First-principles data

crystal & symmetry & functional & cell volume per atom [Å3/atom] \\
\hline
SrAlSiH & P3m1 & r²SCAN & 19.1 \\
Na$_2$TeCl$_6$ & #162 & r2SCAN+rVV10 & 25.6 \\